Computed values

Formula; Space group; Case; Theory; Remark; Result
monoclinic ScSiO₂N; C2/m; -; DFT-r2SCAN; -; net moment 0.0 μB/atom
trigonal AlLa₂I₃(0001); P3̄m1; -; DFT-PBEsol; -; work function 3.7 eV
triclinic Nb₈Li₇O₂₄; P1; -; DFT-r2SCAN; -; "shear modulus 65 GPa; Young's modulus 162 GPa"
Ba3Ir2O9; P63/mmc; -; DFT-r2SCAN; the magnetic order is undecided; net moment 0.0 μB/atom
rutile palladium dioxide; -; -; DFT-HSE06; -; energy of formation -0.2 eV/atom
monoclinic NaGeTaO₅; C2/c; -; r²SCAN+rVV10; -; "density 5.86 g/cm³; energy above competing phases 11 meV/atom; cohesive energy 6.01 eV/atom"
Cu2Ag2Sn; P4/m; -; r²SCAN+rVV10, from the Fermi surface; -; mean plasma frequency 7.03 eV
hexagonal YSF (yttrium sulfide fluoride); P6̄m2; (101̄2) face; DFT-r2SCAN; may be polar; surface energy 0.9 J/m2